telluronevskite (Bi3TeSe2) (P-3m1)
functional: r2SCAN+rVV10
permittivity at 633 nm (ε1): 26
permittivity at 633 nm (ε2): 24

USn3 (Pm-3m)
functional: r2SCAN
absorption of a small sphere in water (400 to 700 nm): 12 μm²/μm³
absorption of a small sphere in water (700 to 1350 nm): 3.5 μm²/μm³

RuPdCl6 (No. 12)
functional: r2SCAN+rVV10
Curie Weiss temperature: -40 K

In6Er11Ge4 (No. 139)
functional: r2SCAN
nearest neighbours (Er–Ge): 2.78 Å
nearest neighbours (In–In): 2.92 Å
nearest neighbours (Er–In): 3.04 Å

Pd9Ti2Te (No. 123)
functional: r2SCAN
volume: 15.5 Å³/atom

CoTaB2 (No. 62)
functional: r2SCAN
quadrupole coupling size (Co): 23.1 MHz
highest NQR line (Co): 4.85 MHz

In6HfY (No. 123)
functional: r2SCAN
plasma frequency: 5.15 eV
rms Fermi velocity: 8.47 ×10⁵ m/s
resistivity times mean free path: 17.3 ×10⁻¹⁶ Ω m²
lowest plasma frequency: 5.10 eV
highest plasma frequency: 5.27 eV
resistivity times mean free path along best axis: 16.9 ×10⁻¹⁶ Ω m²

PrDyS3 (Pnma)
functional: r2SCAN
formation energy: -2.40 eV/atom

Sr2RbCs2Br7 (No. 139)
functional: r2SCAN+rVV10
mean electron effective mass: 0.40 m_e

Ga3InNb12 (No. 47)
functional: r2SCAN
permittivity at 633 nm (ε1): -1.3
permittivity at 633 nm (ε2): 28

layered perovskite MgRb2F4
functional: r2SCAN
mean Bader basin volume (Rb): 24.2 Å³
mean Bader basin volume (Mg): 4.5 Å³
mean Bader basin volume (F): 15.0 Å³

Mo2Ti2C3 (No. 12)
functional: r2SCAN
mean Bader basin volume (Ti): 9.9 Å³
mean Bader basin volume (Mo): 13.7 Å³
mean Bader basin volume (C): 11.0 Å³

double perovskite TaCrSr2O6
functional: r2SCAN+U
largest spin moment within a sphere: 2.37 μB

GaAu2Sr (No. 166)
functional: r2SCAN
states at Fermi level with spin-orbit coupling: 0.38 per eV per atom

CoMn2Si (No. 47)
functional: r2SCAN
field gradient Vzz (Co): 4.84 ×10²¹ V/m²
field gradient's asymmetry (Co): 0.26
quadrupole coupling size (Co): 49.1 MHz
highest NQR line (Co): 10.5 MHz
field gradient Vzz (Si): -1.61 ×10²¹ V/m²
field gradient's asymmetry (Si): 0.28

In5Ga4Bi2 (C2/m)
functional: r2SCAN
mean Bader charge (In): 0.21 e
mean Bader charge (Ga): -0.11 e
mean Bader charge (Bi): -0.31 e